{"compound": "monoclinic HfO2", "system": "vacancy-assisted diffusion of substitutional S on O sites, path: the lowest for long-range travel within one plane, charge 0", "method": "r²SCAN", "remark": "a rival form or path lies close; a doubtful electronic state; it may have changed its form; not checked against measurements", "migration barrier at a hydrostatic volume change of -1.5% [eV]": 3.031, "migration barrier at -2% biaxial strain in the (001) plane [eV]": 3.020, "migration barrier at -1% strain under uniaxial stress along [100] [eV]": 3.016}